First-principles data

a free-standing (100) slab of nonpolar orthorhombic (Pbcn) HfO2 with 6 cation layers (indexed using lattice constants 4.9 × 5.7 × 5.2 Å, uncoated, variable-cell relaxation in plane, as-cut area basis) was studied in PBEsol on r2SCAN+rVV10 geometries (remark: not checked against measurements), where its surface energy (mean of both faces) equals 1.9 J/m², its energy relative to the bulk monoclinic (P21/c) phase equals 707.6 meV per cation, its energy of the crystal that it was cut from relative to the bulk monoclinic (P21/c) phase equals 133.1 meV per cation and its magnitude of the difference between its faces' vacuum levels equals 0.00 eV.
a free-standing (001) film of 3 cation layers cut from rutile (P42/mnm) TiO2 (bare, held to its symmetry) was studied in r2SCAN+rVV10 (remark: not checked against measurements; keeps its phase only while its symmetry is held), where its surface energy (mean of both faces) equals 2.4 J/m², its energy above the lowest structure found for this film equals 324 meV per cation and its magnitude of the difference between its faces' vacuum levels equals 0.00 eV.
Within r2SCAN+rVV10, a slab model of the antipolar orthorhombic Pbca Hf0.5Zr0.5O2 (100) surface (free-standing, 2 cation layers) (Miller indices referred to a 10.0 × 5.2 × 5.1 Å cell, alternating Hf and Zr planes, clean surface) (remark: not checked against measurements) is found to have a surface energy (mean of both faces) of 2.1 J/m², an energy relative to the bulk monoclinic (P21/c) phase of 1724.7 meV per cation, an energy of the crystal that it was cut from relative to the bulk monoclinic (P21/c) phase of 21.6 meV per cation and a magnitude of the difference between its faces' vacuum levels of 0.00 eV.
Within LDA on r2SCAN+rVV10 geometries, a free-standing (100) film of 6 cation layers cut from antipolar orthorhombic (Pbca) ZrO2 (indexed on a 10.1 × 5.3 × 5.1 Å cell, with 1 × (3 O replaced by 2 N) on each face per 27 Å² cell) (remark: not checked against measurements) is found to have a surface energy (mean of both faces, relative to the crystal and free NH3 and H2O at 0 K) of 4.8 J/m², an energy relative to the bulk monoclinic (P21/c) phase and free NH3 and H2O at 0 K of 1361.7 meV per cation, an energy of the crystal that it was cut from relative to the bulk monoclinic (P21/c) phase of 26.4 meV per cation, an energy change from the bare film (per 3 O replaced by 2 N, taking up NH3 and giving off H2O, negative if favorable) of 4.756 eV and a magnitude of the difference between its faces' vacuum levels of 0.00 eV.
Within PBEsol on r2SCAN+rVV10 geometries, a freestanding Al2O3 thin film with (100) surfaces and 6 cation layers derived from the bulk θ structure (C2/m) (indexed on a 11.8 × 2.9 × 5.6 Å cell, 2×1 cell, with 1 × (O added as a peroxide) on each face per 33 Å² cell) (remark: not checked against measurements) is found to have a surface energy (mean of both faces, relative to the crystal and free O2 at 0 K) of 1.2 J/m², an energy relative to the bulk α (corundum, R-3c) phase and free O2 at 0 K of 294.6 meV per cation, an energy of the crystal that it was cut from relative to the bulk α (corundum, R-3c) phase of 94.7 meV per cation, an energy change from the bare film (per O added as a peroxide, taking up O2, negative if favorable) of 0.913 eV and a magnitude of the difference between its faces' vacuum levels of 0.00 eV.